First-principles data

- CuAu-ordered InGaSb2, Zn_Ga, substituted fraction x = 1/8: DFT-PBE substitution energy 0.27 eV